DFT results

r2SCAN with half a core hole run on underdense amorphous InGaZnO₄ of density 5.53 g/cm³, O atom (neighbours Ga at 1.78 Å (which has 4 O), In at 1.98 Å (4 O); 3.89 Å from the defect) at an O vacancy (charge +2; the missing O was bonded to 3 In and 1 Zn; nearest metals In at 2.2 Å, In at 2.4 Å, In at 2.8 Å, In at 3.3 Å and Zn at 3.5 Å), broadening = 1 eV, energy calibrated to expt. ZnO peak (remark: such values missed their lab check; a learned potential made the glass; includes a lasting rearrangement of the glass) finished: O K-edge absorption onset at a cross section of 0.25 Mb = 530.47 eV, O K-edge XAS intensity-weighted average energy (IWAE, 528–548 eV) = 538.40 eV, O K-edge NEXAFS peak position (1st of 2) = 535.1 eV, O K-edge photoabsorption peak location (no. 2 of 2) = 542.1 eV
r2SCAN ΔSCF on r2SCAN+rVV10 geometries run on bare Cu(111) surface, S atom (bonded to C and S, and to Cu of the surface; one of 2 alike) of intact adsorbed Me2S2, surface coverage 1.14 nm⁻² (remark: not checked against measurements; at best metastable, as a reacted form is lower) finished: core-level S 2p3/2 binding-energy shift (relative to S bonded to C and S in gaseous Me2S2, after adding the adsorbate-free surface's work function) = -0.89 eV, initial-state part of the S 2p3/2 shift (relative to S bonded to C and S in gaseous Me2S2, after adding the adsorbate-free surface's work function) = 2.40 eV, final-state (screening) part of the S 2p3/2 shift (relative to S bonded to C and S in gaseous Me2S2, after adding the adsorbate-free surface's work function) = -3.29 eV
r²SCAN run on amorphous In-Ga-Zn oxide (In:Ga:Zn = 1:4:1), In atom (bonded to 6 O; 3.42 Å from the defect) at interstitial H (charge -1; as H on metal; nearest metals Ga at 1.6 Å, Ga at 1.6 Å, Ga at 2.5 Å, Ga at 3.1 Å and Ga at 3.3 Å) (remark: such values missed their lab check, which had only other elements; a learned potential made the glass; usually not the lowest form at this charge; includes a lasting rearrangement of the glass) finished: C_Q (e²qQ/h) of ¹¹⁵In = 236 MHz, η (EFG) = 0.73
PBEsol on HSE06 geometries run on bixbyite In₂O₃ (Ia3̄), C-F pair (C_{O}–F_{O}), charge 0, spin 1/2, about C1 symmetry, nucleus: C with 4 In at 2.11 to 2.33 Å, part of the defect and with the most spin (remark: this charge is never the stable one) finished: ¹³C isotropic hyperfine parameter a_iso = 48.1 MHz, ¹³C anisotropic hyperfine parameter b (A∥ = a + 2b) = 48.3 MHz, N↑ − N↓ in the atom's Voronoi cell = 0.611 electrons
ωB97M-V/SMD//B3LYP-D4 run on the aqueous reaction HCl + Sn(OH)(CH3)2(OSn(OH)2(CH3)) → SnCl(OH)(CH3)2 + Sn(OH)3(CH3), undissociated molecules at 1 mol/L in pure water, no explicit solvent (remark: checked against only a few measurements) finished: ΔG at 25 °C = -78.4 kJ/mol, reaction energy (electronic, no ZPE or thermal corrections) = -64.0 kJ/mol
r²SCAN run on zinc blende AsGa, Si-vacancy pair (Si_{Ga}–Vac_{As}), lowest-energy structure taken separately for each charge (remark: the pair may not be bound) finished: lowest principal elastic dipole moment at charge +2 and E_F = E_v (positive sign: defect expands the lattice) = 1.5 eV, elastic dipole tensor, middle principal component, q = +2, E_F at VBM, positive if the defect expands the lattice = 1.5 eV, elastic dipole tensor, max. principal value (q = +2, E_F at VBM, > 0 for expansion) = 2.4 eV
LAK on r2SCAN geometries run on a-Ga-Zn-O (cation ratio Ga:Zn = 1:1), Ga atom (bonded to 5 O; 2.27 Å from the defect) at interstitial H (charge +1; as a hydroxyl; nearest metals Zn at 2.2 Å, Ga at 2.3 Å, Zn at 2.4 Å, Zn at 2.6 Å and Ga at 2.6 Å) (remark: such values missed their lab check; a learned potential made the glass) finished: ⁷¹Ga quadrupole coupling constant (C_Q) = -10.4 MHz
HSE06 ΔSCF on r2SCAN+rVV10 geometries run on hydroxylated hexagonal La₂O₃(0001) surface at a coverage of 10.0 OH nm⁻², C atom (in C7H12NOZr; bonded to 3 H and N; one of 2 alike) of the adsorbed product of the step O-Zr(C5H5)(NMe2)2* + H2O → O-Zr(C5H5)(NMe2)(OH)* + HNMe2 (earlier: ZrCp(NMe2)3 binds at O-H and loses NMe2 as HNMe2), surface coverage 0.83 nm⁻² (remark: not checked against measurements; one of several forms of this termination; the surface is metastable, as it has a lower form; the product may have lower forms; a little less sure, as it converged slowly) finished: C 1s core-level shift relative to C bonded to 3 H and N in gas-phase ZrCp(NMe2)3 = -1.62 eV